DFT results

Formula	Space group	Case	Method	Remark	D(E) averaged from about 0.2 eV below to about 0.2 eV above EF [states/eV per atom]
Al₃Cu₄W	P4/mmm, No. 123	(110)-oriented surface, 7.8 Å thin film	r²SCAN	-	0.257
TiAsS4	P2/m	sheet, 1 layer	TASK	-	0.307
Ti6Ta2Mo	P-3	(0001) surface, 11.2 Å film	N12	doubtful: the cells may differ in a second way, such as a distortion that only some of them made, so their differences needn't come from the stated change	1.687
Ca2AgGaN	P21/m	(001) surface, 14.7 Å film	r²SCAN	-	0.321
TiW4	I4/m	(101) surface, 8.6 Å film	LDA	-	0.875
Au₂Ca₄Sr	-	slab cut parallel to the (001) plane, about 8 Å thick, orientation given in the ordered crystal's axes, with yttrium in place of the outermost calcium	AM05	-	1.106
InMg₂N	P6₃/mmc, No. 194	(112̄0)-oriented surface, 8.0 Å thin film	PBEsol	doubtful	0.285
Pd₃W	Pmmn, No. 59	(100)-oriented surface, 4.5 Å thin film	r²SCAN	-	0.699